{"compound": "cubic Co2VGe", "space_group": "Fm-3m", "system": "at 8 GPa", "method": "r²SCAN", "magnetic moment [μB/atom]": 0.7}
{"compound": "rhombohedral TiMoC2", "space_group": "R-3m", "method": "LAK", "volume per atom [Å³/atom]": 10}
{"compound": "rhombohedral GaIn2AlO6", "space_group": "R3", "method": "GGA-PBEsol", "electron band mass [m0]": 0.21}
{"compound": "Mg3Cd5O8", "space_group": "Pm", "method": "WC", "remark": "doubtful: it includes the strain energy of another functional's geometry", "formation energy per atom [eV per atom]": -1.6}
{"compound": "monoclinic AlTlMg10", "space_group": "C2", "method": "r²SCAN", "Al-site bond length averaged over the 12 nearest neighbours [Å]": 3.107}
{"compound": "hexagonal VTa2C3", "space_group": "P-6", "method": "vdW-DF-cx", "volume per atom [Å³/atom]": 11}
{"compound": "BiFeS3", "space_group": "R3m", "system": "at 2 GPa", "method": "GGA-PBEsol", "remark": "doubtful", "magnetic moment [μB/atom]": 0.5}
{"compound": "monoclinic NbW2HfO8", "space_group": "P2/m", "method": "GGA-PBEsol", "volume per atom [Å³/atom]": 12}
{"compound": "KNaZn2F6", "space_group": "Fm-3m", "system": "at 3 GPa", "method": "mBJ", "calculated band gap Eg [eV]": 6.8}
{"compound": "hexagonal Mo3WS8", "space_group": "P-6m2", "system": "-0.75% axial strain in the [11-20] direction", "method": "GFN1-xTB (tight binding)", "directionally averaged hole effective mass (harmonic mean) [m0]": 1.009}
{"compound": "rhombohedral NiMgO2", "space_group": "R-3m", "system": "+2.4% biaxial strain in (0001), no Poisson relaxation", "method": "GGA-PBEsol", "remark": "doubtful", "directionally averaged hole effective mass (harmonic mean) [m0]": 4.180}
{"compound": "YScInN3", "space_group": "P-3m1", "system": "P-3m1 order with 33% unlike pairs", "method": "GGA-PBEsol", "directionally averaged hole effective mass (harmonic mean) [m0]": 0.437, "relative energy vs. P3m1 ordering [meV/atom]": 0.134}
{"compound": "monoclinic MoZrO4", "space_group": "P21", "system": "+1.5% axial strain in the [001] direction", "method": "GGA-PBEsol", "volume per atom [Å³/atom]": 11}
{"compound": "monoclinic Al6TaTi", "space_group": "C2/m", "method": "PET-OMat-S (machine-learned potential)", "volume per atom [Å³/atom]": 16}
{"compound": "monoclinic GeSi2N4", "space_group": "Pm", "system": "under biaxial strain of -1.5% in the (100) plane", "method": "GGA-PBEsol", "remark": "doubtful", "directionally averaged hole effective mass (harmonic mean) [m0]": 7.888}
{"compound": "hexagonal V3Al3N8", "space_group": "P-6", "system": "+0.8% axial strain in the [1-100] direction", "method": "GGA-PBE", "remark": "doubtful", "electronic DOS in a window of about ±0.4 eV centered on the Fermi energy [states/eV per atom]": 0.164}
{"compound": "tetragonal AlNaSi", "space_group": "P4/nmm", "system": "under biaxial strain of +2.25% in the (001) plane", "method": "LDA", "remark": "without LO-TO splitting", "highest-frequency Γ mode without LO–TO splitting [cm^-1]": 389}
{"compound": "tetragonal Al2AsSb", "space_group": "P-4m2", "system": "-2% axial strain in the [100] direction", "method": "HSE", "calculated band gap Eg [eV]": 1.3}
{"compound": "hexagonal TiGeC2", "space_group": "P63mc", "system": "under biaxial strain of +0.8% in the (0001) plane", "method": "PET-OMat-S+D3(BJ) (machine-learned potential)", "volume per atom [Å³/atom]": 13}
{"compound": "cubic HgRu3C", "space_group": "Pm-3m", "system": "-1% axial strain in the [110] direction", "method": "GGA-PBE", "remark": "doubtful", "spin polarisation of the electronic states near the Fermi level [%]": -25.84, "maximum spin magnetic moment on a single atom [μB]": 0.187}
{"compound": "monoclinic AlGaS3", "space_group": "Cc", "system": "under biaxial strain of -1.5% in the (001) plane", "method": "r²SCAN", "lattice constant a [Å]": 11.09, "cell parameter along the b axis [Å]": 6.369, "unit-cell parameter c [Å]": 7.036, "mass density [g/cm3]": 3.003, "mean distance to the closest neighbouring atom [Å]": 2.224, "shortest center-to-vertex distance in the Al coordination polyhedron [Å]": 2.178}
{"compound": "TiWO5", "space_group": "Pmn21", "method": "r²SCAN", "calculated band gap Eg [eV]": 1.5}
{"compound": "monoclinic Ge4SSe2Te", "space_group": "Pm", "system": "Pm configuration, 67% heteroatomic pairs", "method": "rev-vdW-DF2", "volume per atom [Å³/atom]": 24}
{"compound": "monoclinic ZrBr4", "space_group": "P2/c", "system": "using the ZrCl4 cell parameters", "method": "rev-vdW-DF2", "electron band mass [m0]": 1.44}